- diarsenic trisulfide (As2S3) (P-1): LDA reciprocal of the direction-averaged inverse hole effective mass 1.153 mₑ
- WMoAl10 (P312), uniaxial [1-100] strain of -0.75%: PET-OMat-S (machine-learned potential) strain energy per atom 0.542 meV per atom, uniaxial tensile stress (negative in compression) -1.593 GPa
- CsKSn2I6 (P4/mmm): PBEsol formation energy per atom -1.05 eV/atom
- beta-GaAlO3: MACE-MPA-0+D3(BJ) (machine-learned potential) formation energy per atom -2.64 eV/atom